Simulation summary

Crystal & Space group & System & Theory & Remark & Lowest charge state that is stable [e] \\
\hline
ordered Hf$_{0.5}$Zr$_{0.5}$O$_{2}$ & P2$_{1}$ & substitutional potassium impurity at the zirconium site, ordered phase of the alloy & HSE & - & -3 \\
InAlP2 & P-4m2 & Sb on In's site & DD-RSH-CAM & a charge may not be stable & -2 \\
zinc-blende ZnS & F-43m & interstitial Ta & HSE & a lower state may be missing; a further charge may be stable; this method missed its lab check & -1 \\